| compound | space group | functional | result |
|---|---|---|---|
| monoclinic Hf2CrNa2Te6 | C2/m, No. 12 | r2SCAN+rVV10 | saturation magnetization 0.14 T; spin polarization at the Fermi level 22 % |
| trigonal IrAgNaF6 | P-31c, No. 163 | DFT (r2SCAN) | saturation magnetization 0.088 T |
| trigonal NbNaRbCl6 | P-31c, No. 163 | r2SCAN+rVV10 | saturation magnetization 0.042 T |
| tetragonal Pu3TlK4O12 | I4/m, No. 87 | r2SCAN+U | saturation magnetization 0.18 T |